First-principles data

Compound	Space group	Case	experimental value	Method	Remark	Result
GeNTa3	Cmcm, #63	(130)-oriented surface	-	r2SCAN	-	surface formation energy 1.31 J m-2
Pd8TlTe2 (palladium thallium telluride)	C2/m, #12	-	-	r2SCAN	-	theoretical density 11.42 g/cc; energy relative to competing phases 10 meV/atom; cohesive energy 3.86 eV/atom; electronic density of states at the Fermi level N(EF) 0.40 per eV per atom
intermetallic TiPt12In3	Im-3m, #229	-	-	r2SCAN	-	formation energy per atom -0.58 eV/atom
V3Ga2N (vanadium gallium nitride)	P4132, #213	-	-	r2SCAN	-	net magnetization 0.00 μB/atom
farringtonite (Mg3O8P2)	-	-	-	DD-RSH-CAM	-	calculated electronic band gap from the dielectric-dependent range-separated hybrid DD-RSH-CAM 10.12 eV
Ca2SnO4 (calcium tin oxide)	Pbca, #61	-	-	r2SCAN	-	formation energy per atom -2.69 eV/atom
Cu(CO)(HSO4)	P21/c, #14	(10-2)-oriented surface	-	r2SCAN+rVV10	-	surface formation energy 0.22 J m-2
BaThO3	Pm-3m	-	density = 7.63 g/cm³ (cubic perovskite, theoretical density)	r2SCAN	-	theoretical density 7.24 g/cc; energy relative to competing phases 110 meV/atom; cohesive energy 6.83 eV/atom
Ag24CdSn7	Imm2	-	-	r2SCAN	-	net magnetization 0.00 μB/atom
AlGeSe3	P-31m, #162	-	-	r2SCAN+rVV10	-	calculated Eg 1.64 eV
intermetallic NbWNi6	Pmm2, #25	(001)-oriented surface	-	PET-MAD, on structures that it relaxed and DFT didn't	on the first side of (001), next to Ni	dissociation barrier of adsorbed H2S (MLIP, on MLIP-relaxed structures) 0.19 eV; transition-state energy ETS for dissociative adsorption of H2S (ML force field for both relaxation and energies) -0.762 eV
K2Ta4O11 (potassium tantalum oxide)	R-3c, #167	-	-	a search for hops corrected in HSE06 (with a learned potential, which alone relaxed some or all structures)	here with no correction for the supercell's size	HSE06 migration barrier of interstitial Cu along the lowest-energy path 0.812 eV